First-principles data

crystal  symmetry  case  functional  remark  result
Ta$_{3}$W$_{2}$Mo$_{3}$  Immm  (100) surface plane, film thickness 4.8 Å  BLYP  -  density of states within about 0.2 eV of the Fermi energy 1.256 states/eV per atom
Hf$_{5}$C$_{4}$N  C2/m  Mo substituting for Hf (site 1 of 3), sublattice concentration 1/15  r²SCAN  -  density of states within about 0.4 eV of the Fermi energy 0.184 states/eV per atom
LaZr2CrN4  P21/m  P substituting for N (next to 1 Cr), 1 in 16  vdW-DF-cx  doubtful: it includes the strain energy of another functional's geometry  ΔE$_{sub}$ 3.21 eV
Nb$_{2}$V$_{3}$Al  R-3m  -  PET-MAD-S 1.6 (machine-learned potential)  -  cell volume per atom 15.5 Å3/atom
Pd$_{2}$Au$_{6}$Al  C2/m  -  PET-OMat-S (machine-learned potential)  -  bulk elastic modulus 136 GPa
Au5Ag  P4/mmm  neutral Ag vacancy, 24-atom cell  r²SCAN  -  density of states within about 0.4 eV of the Fermi energy 0.287 states/eV per atom
YAu$_{2}$Ga$_{2}$  I4/mmm  (100) surface plane, film thickness 7.9 Å  LDA  -  density of states within about 0.2 eV of the Fermi energy 0.603 states/eV per atom
AgAu$_{2}$VSe$_{4}$  P-42m  -  HSE06  -  cell volume per atom 28.6 Å3/atom